{"formula": "Ag3PO4", "sg": "#218", "xc": "an optimally tuned hybrid (PBE-based)", "tuned share of exact exchange at short range [%]": 40.0, "spread of the Wannier function that it's tuned on [Å²]": 0.94}
{"formula": "SrP3", "sg": "#12", "xc": "an optimally tuned hybrid (PBE-based)", "tuned share of exact exchange at short range [%]": 18.8, "spread of the Wannier function that it's tuned on [Å²]": 2.44}
{"formula": "realgar (As4S4)", "xc": "an optimally tuned hybrid (PBE-based)", "tuned share of exact exchange at short range [%]": 26.0, "spread of the Wannier function that it's tuned on [Å²]": 2.11}
{"formula": "Tl2SeS", "sg": "Fmmm", "xc": "an optimally tuned hybrid (PBE-based)", "tuned share of exact exchange at short range [%]": 22.1, "spread of the Wannier function that it's tuned on [Å²]": 3.46}
{"formula": "Ba3ZnO4", "sg": "#167", "xc": "an optimally tuned hybrid (PBE-based)", "tuned share of exact exchange at short range [%]": 22.9, "spread of the Wannier function that it's tuned on [Å²]": 1.82}
{"formula": "Zn4Te3Se", "sg": "#215", "xc": "an optimally tuned hybrid (PBE-based)", "tuned share of exact exchange at short range [%]": 33.5, "spread of the Wannier function that it's tuned on [Å²]": 3.54}
{"formula": "Zn2SiO4 phase II", "xc": "an optimally tuned hybrid (PBE-based)", "tuned share of exact exchange at short range [%]": 32.1, "spread of the Wannier function that it's tuned on [Å²]": 0.86}
{"formula": "Ba3In2O6", "sg": "I4/mmm", "xc": "an optimally tuned hybrid (PBE-based)", "tuned share of exact exchange at short range [%]": 22.9, "spread of the Wannier function that it's tuned on [Å²]": 1.49}